clean (100) surface of TiN, reaction Mn(EtCp)2 → C14H17Mn* + H* (by C-H scission, on the surface's metal atoms; Mn(EtCp)2 = bis(ethylcyclopentadienyl)manganese), 1.16 nm² cell
functional: RPBE//r2SCAN+rVV10
remark: r2SCAN+rVV10 missed its lab check on barriers; crowded by its periodic images; the adsorbed molecule has a nearly broken bond
activation barrier (from the adsorbed state): -0.12 eV

clean tungsten (110) surface, reaction MoO2(acac)2 → C10H13MoO6* + H* (by C-H scission; MoO2(acac)2 = bis(acetylacetonato)dioxomolybdenum) at a full inhibitor layer of aniline (bound by aniline → C6H6N* + ½ H2; 2.7 per nm²), 1.48 nm² cell, gas at 10 Pa
functional: transition-state theory on rev-vdW-DF2//r2SCAN+rVV10
remark: not checked against measurements; a product has no bond to the surface, and might desorb; assumes that the H is carried off; with estimated vibrations
log10 of the net rate per site in s⁻¹, ignoring competing reactions (150 °C): -10.5
log10 of the net rate per site in s⁻¹, ignoring competing reactions (250 °C): -6.0
log10 of the net rate per site in s⁻¹, ignoring competing reactions (350 °C): -3.0

amorphous HfO₂ surface bearing 6.7 OH groups per nm², reaction O-H* + MoCp2H2 → O-MoH(C5H5)2* + H2 (MoCp2H2 = bis(cyclopentadienyl)dihydridomolybdenum), 1.19 nm² cell, gas at 10 Pa
functional: transition-state theory on rev-vdW-DF2//r2SCAN+rVV10
remark: this method missed its lab check on sticking probabilities; one patch of a glass that a learned potential made; with estimated vibrations
log10 of the net rate per site in s⁻¹, ignoring competing reactions (150 °C): -11.3
log10 of the net rate per site in s⁻¹, ignoring competing reactions (250 °C): -9.2
log10 of the net rate per site in s⁻¹, ignoring competing reactions (350 °C): -7.7
log10 of the net rate per site in s⁻¹, ignoring competing reactions (450 °C): -6.6

methylated amorphous SiO2 (a model of SiOCH), with 2.8 Si-CH3 and 1.4 OH per nm², carrying the product of O-H* + CoCp2 → O-Co(C5H5)* + CpH, reaction Co(C5H5)* + H2 → CoH(C5H5)* + H* (with that H on an atom that held the fragment), 1.45 nm² cell
functional: HSE06-D3(BJ)//r2SCAN+rVV10
remark: not checked against measurements; one patch of a glass that a learned potential made; the precursor's own reaction is doubtful; the slab may have a lower form
reaction energy (from the separated reactants to the adsorbed products, with the surface annealed): 0.63 eV

clean copper (110) surface, MoCl5 adsorbed on a full inhibitor layer of aniline (bound by aniline → C6H6N* + ½ H2; 3.7 per nm²), 1.08 nm² cell
functional: optB88-vdW//r2SCAN+rVV10
remark: not checked against measurements; it binds more strongly between the inhibitors; the adsorbed precursor is ionized, so this holds only at about one per cell
molecular adsorption energy (negative if bound): -1.43 eV

0.25 ML O(hcp)/Ru(0001) in the (2×2) phase, reaction Hf(OtBu)4 → C16H35HfO4* + H* (by C-H scission, on the surface's metal atoms; Hf(OtBu)4 = tetrakis(tert-butoxo)hafnium), 1.76 nm² cell, gas at 10 Pa
functional: transition-state theory on optB88-vdW//r2SCAN+rVV10
remark: r2SCAN+rVV10 missed its lab check on sticking probabilities; with estimated vibrations
log10 of the reaction probability per collision (250 °C): 0.0

Mo(110) with a (2×1) array of threefold-coordinated O adatoms at a coverage of 0.5 ML, reaction HfCl4 → HfCl3* + Cl* at a full inhibitor layer of butanethiol (bound by BuSH → C4H9S* + ½ H2; 5.0 per nm²), less one molecule per cell,, 1.82 nm² cell, gas at 10 Pa
functional: transition-state theory on rev-vdW-DF2//r2SCAN+rVV10
remark: not checked against measurements; from a constrained structure, not a true saddle; the inhibitors move aside, over an unknown barrier; the reference layer relaxed to a lower form; the top may be a constrained point on the way into the layer; with estimated vibrations
log10 of the rate constant of the reaction from the adsorbed state in s⁻¹ (250 °C): 9.8